Simulation summary

orthorhombic YSc2N3(100) surface (Pmmn, #59), 4.9 Å thick by HSE06 hybrid DFT => electron affinity 2.7 eV
Mg8SiSn3 (Pm-3m), Bi substituting for Sn, 1 in 6 by HSE06 hybrid DFT (remark: doubtful: it includes the strain energy of another functional's geometry) => substitution energy 0.1 eV
V2Ti2O7 (P-1), (010) surface, 5.0 Å film by DFT-LDA => net magnetic moment 0.4 μB/atom
perovskite calcium ruthenium trioxide by SevenNet-0 (machine-learned potential) => formation energy -1.8 eV/atom